Simulation summary

We ran rev-vdW-DF2 on atomic Cl adsorbed on Ru(0001) precovered with 15.7 Si per nm² (1.02 nm² cell) (remark: this method missed its lab check on clean surfaces; the layer is metastable) and found that its binding energy to the surface (negative if bound) is -3.08 eV and its change in E_ads with respect to the pristine surface (positive = less strongly bound) is 0.95 eV.
When Ge-doped anatase TiO2 (1 Ge replacing Ti per 16 f.u.) (equilibrium P-4m2 lattice, parent anatase cell axes ordered so that a ≤ b) is calculated with r2SCAN+rVV10 (remark: not checked against measurements), the a-axis length is 3.766 Å, the lattice parameter b is 3.766 Å, the length of lattice vector c is 9.533 Å and the V per formula unit is 33.80 Å^3.